Within PBE, the (11-20) surface of MgCdSe2 (space group P3m1) (8.6 Å film) is found to have a mean NN distance of 2.570 angstrom, a distance between the top and bottom atomic planes of the slab of 6.999 angstrom and a min. internuclear distance of 2.521 angstrom. Within PBE, the (001) face of tetragonal Sr2AgO4 (space group I4/mmm) (t_film = 6.2 Å) is found to have a mean NN distance of 2.235 angstrom, a distance between the top and bottom atomic planes of the slab of 4.133 angstrom and a min. internuclear distance of 2.049 angstrom. Within PBE, the (11-20) face of trigonal Cd2SeTe (space group P3m1) (t_film = 6.8 Å) is found to have a mean NN distance of 2.684 angstrom, a distance between the top and bottom atomic planes of the slab of 5.081 angstrom and a min. internuclear distance of 2.609 angstrom. Within PBE, the (10-10) surface of TaMoN2 (space group P-3m1) (5.0 Å film) is found to have a mean NN distance of 2.121 angstrom, a distance between the top and bottom atomic planes of the slab of 3.771 angstrom and a min. internuclear distance of 2.104 angstrom. Within PBE+D3(BJ), a two-dimensional (2D) nanosheet of monoclinic HfSSe (space group P2_1/m) (1L nanosheet) is found to have a mean NN distance of 2.576 angstrom, a vertical distance between the top and bottom atoms of 3.229 angstrom, a lattice constant a of 3.673 angstrom and a b of 6.343 angstrom. The (11-20) face of hexagonal Ti2Sn (space group P6_3/mmc) (t_film = 7.0 Å) was studied in PBEsol, where its mean NN distance equals 2.757 angstrom, its distance between the top and bottom atomic planes of the slab equals 5.360 angstrom and its min. internuclear distance equals 2.707 angstrom. Within PBEsol, the (11-20) face of hexagonal Y2In (space group P6_3/mmc) (t_film = 5.3 Å) is found to have a mean NN distance of 3.176 angstrom, a distance between the top and bottom atomic planes of the slab of 3.254 angstrom and a min. internuclear distance of 3.129 angstrom. The (010) face of monoclinic InPb (space group C2/m) (t_film = 13.7 Å) was studied in PBEsol, where its mean NN distance equals 3.251 angstrom, its distance between the top and bottom atomic planes of the slab equals 11.56 angstrom and its min. internuclear distance equals 3.222 angstrom. The (11-20) surface of GeSi3C3Sn (space group P3m1) (5.0 Å film) was studied in LDA, where its mean NN distance equals 1.911 angstrom, its distance between the top and bottom atomic planes of the slab equals 4.755 angstrom and its min. internuclear distance equals 1.691 angstrom. The (110) face of monoclinic NiCu (space group C2/m) (t_film = 4.7 Å) was studied in PBEsol, where its mean NN distance equals 2.373 angstrom, its distance between the top and bottom atomic planes of the slab equals 3.773 angstrom and its min. internuclear distance equals 2.337 angstrom. Within PBEsol, the (010) face of orthorhombic ZrTiSi4 (space group Amm2) (t_film = 3.6 Å) is found to have a mean NN distance of 2.437 angstrom, a distance between the top and bottom atomic planes of the slab of 2.744 angstrom and a min. internuclear distance of 2.359 angstrom. Within PBEsol, the (100) surface of TiTaSi2 (space group Immm) (3.5 Å film) is found to have a mean NN distance of 2.544 angstrom, a distance between the top and bottom atomic planes of the slab of 1.952 angstrom and a min. internuclear distance of 2.534 angstrom. Within PBE, the (010) face of monoclinic Zr2TiNbN4 (space group C2/m) (t_film = 4.7 Å) is found to have a mean NN distance of 2.139 angstrom, a distance between the top and bottom atomic planes of the slab of 3.056 angstrom and a min. internuclear distance of 2.037 angstrom. Within PBE, the (100) face of tetragonal InBi (space group P4/nmm) (t_film = 19.9 Å) is found to have a mean NN distance of 3.126 angstrom, a distance between the top and bottom atomic planes of the slab of 17.20 angstrom and a min. internuclear distance of 3.055 angstrom. Within r2SCAN, the (100) face of tetragonal Ni2B (space group I4/mcm) (t_film = 4.9 Å) is found to have a mean NN distance of 1.954 angstrom, a distance between the top and bottom atomic planes of the slab of 3.900 angstrom and a min. internuclear distance of 1.924 angstrom. Within PBEsol, the (11-20) surface of Mg2Cl3Br (space group P-6m2) (4.3 Å film) is found to have a mean NN distance of 2.434 angstrom, a distance between the top and bottom atomic planes of the slab of 3.542 angstrom and a min. internuclear distance of 2.350 angstrom. The (100) face of tetragonal WMoN (space group I-4m2) (t_film = 8.5 Å) was studied in PBEsol, where its mean NN distance equals 2.071 angstrom, its distance between the top and bottom atomic planes of the slab equals 6.710 angstrom and its min. internuclear distance equals 2.000 angstrom. Within PBEsol, the (010) face of monoclinic TaNbP2 (space group Pc) (t_film = 14.1 Å) is found to have a mean NN distance of 2.474 angstrom, a distance between the top and bottom atomic planes of the slab of 13.10 angstrom and a min. internuclear distance of 2.362 angstrom. Within PBEsol, the (110) surface of Ta5As4 (space group I4/m) (6.9 Å film) is found to have a mean NN distance of 2.619 angstrom, a distance between the top and bottom atomic planes of the slab of 4.660 angstrom and a min. internuclear distance of 2.600 angstrom. The (110) face of ZrSi2-type HfSi2 (t_film = 10.7 Å) was studied in PBE, where its mean NN distance equals 2.528 angstrom, its distance between the top and bottom atomic planes of the slab equals 9.458 angstrom and its min. internuclear distance equals 2.396 angstrom. Within PBE+D3(BJ), a two-dimensional (2D) nanosheet of trigonal BiTeI (space group P3m1) (2L) is found to have a mean NN distance of 3.115 angstrom, a vertical distance between the top and bottom atoms of 10.69 angstrom and an average spacing between adjacent layers of 6.877 angstrom. Within PBE, the (110) face of tetragonal Li2ClF (space group P4/mmm) (t_film = 7.2 Å) (remark: doubtful: the cells may differ in a second way, such as a distortion that only some of them made, so their differences needn't come from the stated change) is found to have a mean NN distance of 2.150 angstrom, a distance between the top and bottom atomic planes of the slab of 5.345 angstrom and a min. internuclear distance of 1.909 angstrom. A two-dimensional (2D) nanosheet of rhombohedral SnBiSbTe4 (space group R3m) (2L) was studied in rev-vdW-DF2, where its mean NN distance equals 3.094 angstrom, its vertical distance between the top and bottom atoms equals 25.17 angstrom and its average spacing between adjacent layers equals 13.97 angstrom. Within PBEsol, the (11-20) face of rhombohedral B2NP (space group R3m) (t_film = 5.8 Å) is found to have a mean NN distance of 1.573 angstrom, a distance between the top and bottom atomic planes of the slab of 5.458 angstrom and a min. internuclear distance of 1.433 angstrom.